amorphous GeSe2, reaction Se-Se + H2 → Se-H + H-Se of one molecule with one Se-Se bond, at one 2.31 Å bond picked for a low transition state and for a low product, with the attacked Se bonded to 1 Se and 1 Ge, and the leaving Se to 1 Se and 1 Ge at an angle of 100° to the bond by transition-state theory on r2SCAN+rVV10 (remark: not checked against measurements; a learned potential made the glass; other bonds change too; the highest of 2 saddles; a higher saddle may lie on the way; no tunnelling or back reaction) => log10 of the pre-exponential factor in s⁻¹ at 25 °C, including the zero-point contribution 10.4, intrinsic rate constant at 400 °C with the molecule in place at the bond (log10 of the value in s⁻¹) 2.6, reaction rate per bond at 400 °C in equilibrium with a gas reservoir at 1 bar (log10 of the value in s⁻¹) -0.2, log10 of the pre-exponential factor in s⁻¹ at 400 °C, including the zero-point contribution 9.9, intrinsic rate constant at 900 °C with the molecule in place at the bond (log10 of the value in s⁻¹) 5.5, reaction rate per bond at 900 °C in equilibrium with a gas reservoir at 1 bar (log10 of the value in s⁻¹) 2.7